DFT results

According to r²SCAN molecular dynamics, the recoil ejection of MoBr2 from the surface of Br/Mo(110) at a coverage of 7.2 atoms/nm² (kick along the outward normal to the group MoBr2 as a whole with ligands that it shared with its neighbours, which has 10 Mo-Mo and 4 Br-Mo bonds to the surface and whose Mo lies 2.08 Å below the highest atom, 0.84 nm² cell at 0 K, one trajectory after a recoil of 9.642 eV) has a maximum pull-back force F_max(MoBr2) of 4.40 eV/Å, an outward z-displacement of MoBr2 at the point of maximum force of 1.16 Å, a polar ejection angle θ of MoBr2 at the moment of escape of 10 degrees, an E_trans,∥(MoBr2) on clearing the surface of 0.01 eV, a rotational and vibrational kinetic energy of MoBr2 on leaving the surface of 0.33 eV and a slab kinetic energy at the moment of MoBr2 escape of 0.73 eV.